DFT results

Q: What does DFT-PBEsol give for Ga4Al2P5Sb (space group Cm)?
A: The lattice constant a is 20.43 Å, the lattice constant b is 3.931 Å, the cell parameter along the c axis is 6.808 Å, the ρ_calc is 3.924 g/cc, the mean nearest-neighbour distance is 2.374 Å and the lattice angle β of the conventional cell is 109.4 °.

Q: What does DFT-PBEsol give for Cd3SeTe2 (space group P-3m1)?
A: The lattice constant a is 4.137 Å, the cell parameter along the c axis is 10.31 Å, the ρ_calc is 7.296 g/cc and the mean nearest-neighbour distance is 2.917 Å.